Computed values

[LAK + Landauer transport] Cu at the (21-31) twin boundary in hcp Ru, substituting for Ru, 1.07 solute atoms per nm² (remark: the same calculation in r2SCAN missed its lab check on pure metals' clean boundaries; may not be converged): excess specific resistance relative to the clean boundary = 0.037 fΩ m², AR = 0.816 fΩ m², electron reflection coefficient R (mean) = 55.4 %, G/A (Landauer) = 0.6786 ×10¹⁵ S/m²
[LAK + Landauer transport] F-doped Σ13 (510)[001] symmetric tilt grain boundary of bcc Mo, solute in interstitial positions, 1.32 per nm² of boundary area (remark: the same calculation in r2SCAN missed its lab check on pure metals' clean boundaries; may not be converged): excess specific resistance relative to the clean boundary = 0.259 fΩ m², AR = 0.884 fΩ m², electron reflection coefficient R (mean) = 51.3 %, G/A (Landauer) = 0.5802 ×10¹⁵ S/m²